DFT results

Compound & Symmetry & Method & Remark & top zone-centre optical mode [cm⁻¹] \\
\hline
trigonal yttrium lutetium aluminum oxide YLuAl2O6 & P-3m1, no. 164 & MACE-MPA-0+D3(BJ) (machine-learned potential) & without LO-TO splitting & 839 \\
orthorhombic titanium tantalum silicide TiTaSi2 & Pmm2, no. 25 & PET-MAD-S 1.6 (machine-learned potential) & without LO-TO splitting & 436 \\